Calculated properties

We ran r2SCAN+D3(BJ) on rhombohedral ordered Hf$_{0.75}$Ti$_{0.25}$Se$_{2}$ (space group R$\bar{3}$m, no. 166) (on the lattice of Hf3TiS8) and found that its elastic constant C33 is 103.2 GPa, its elastic constant C44 is 12.03 GPa and its Poisson's ratio (Hill average) is 0.321.

When Hf2Ni2Au (space group P4/mbm) (-3% biaxial strain in the (100) plane, other dimensions held) is calculated with SG4, the density of states within about 0.2 eV of the Fermi level is 0.471 states/eV per atom, the energy relative to the unstrained cell is 38.81 meV/atom and the mean in-plane stress, positive in tension is -14.25 GPa.

We ran vdW-DF on rhombohedral Hf$_{3}$Ru$_{4}$Sb (space group R$\bar{3}$m, no. 166) and found that its density of states within about 0.2 eV of the Fermi level is 0.835 states/eV per atom.

We ran LDA on orthorhombic Ag$_{2}$HgPd$_{4}$ (space group Immm, no. 71) (remark: doubtful: it includes the strain energy of another functional's geometry) and found that its energy of formation is -0.20 eV per atom.

When cubic C$_{4}$H$_{12}$Br$_{4}$FeP (space group F$\bar{4}$3m, no. 216) is calculated with LDA+U, the largest spin moment on one atom is 3.941 μB.

We ran r2SCAN on hexagonal CaLa$_{2}$Zn$_{6}$ (space group P6/mmm, no. 191) (+1.5% uniaxial strain along [0001]) and found that its density of states within about 0.2 eV of the Fermi level is 0.732 states/eV per atom, its energy relative to the unstrained cell is 0.684 meV/atom and its uniaxial stress, positive in tension is 0.663 GPa.

We ran PBEsol on CrCoFe6 (space group I4/mmm) (remark: doubtful) and found that its theoretical band gap is 0.00 eV.

We ran r2SCAN+rVV10 on Sc4Al3N7 (space group R3m) (remark: doubtful: it includes the strain energy of another functional's geometry) and found that its energy of formation is -1.86 eV per atom.

We ran HSE06 on trigonal Ba$_{3}$Ge$_{2}$O$_{6}$Sr (space group P$\bar{3}$m1, no. 164) (-2% biaxial strain in the (10-10) plane) and found that its lattice constant c is 6.867 Å, its density is 5.577 g/cm³, its mean distance to the nearest neighbour is 2.128 Å, its shortest distance from O to its first shell of neighbours is 1.839 Å, its longest distance from O to its first shell of neighbours is 1.845 Å and its strain normal to the (10-10) plane is 2.874 %.

We ran MVS on tetragonal ordered Sn$_{0.8}$Ge$_{0.2}$Te (space group I4, no. 79) and found that its theoretical smallest direct gap is 0.681 eV.

When monoclinic Ag$_{4}$Bi (space group C2/m, no. 12) (on the lattice of Ag4Sn) is calculated with optB86b-vdW, the theoretical band gap is 0.00 eV.

When Mg4Pt2Ag (space group R-3m) (-1.6% biaxial strain in the (0001) plane) is calculated with PET-OMat-S (machine-learned potential), the energy relative to the unstrained cell is 4.585 meV/atom and the mean in-plane stress, positive in tension is -2.495 GPa.

When orthorhombic Al$_{2}$CuIr (space group Cmme, no. 67) (-0.8% uniaxial strain along [010]) is calculated with r2SCAN, the theoretical band gap is 0.00 eV.

We ran PBEsol+DMFT on orthorhombic FePdPt$_{2}$ (space group Pmmm, no. 47) (on the lattice of FePt2Ni) and found that its largest lasting moment of a d shell in the paramagnet is 2.446 μB and its largest instantaneous moment of a d shell is 2.728 μB.

We ran MS-B86bl on cubic NSc$_{2}$Ti$_{6}$ (space group Fm$\bar{3}$m, no. 225) (-3% uniaxial strain along [001]) and found that its density of states within about 0.2 eV of the Fermi level is 1.239 states/eV per atom.

We ran PBEsol+DMFT on Fe3CoSi4 (space group R3) (+2.4% biaxial strain in the (0001) plane) and found that its largest lasting moment of a d shell in the paramagnet is 0.462 μB, its largest instantaneous moment of a d shell is 1.669 μB and its mass enhancement of the quasiparticles is 1.611.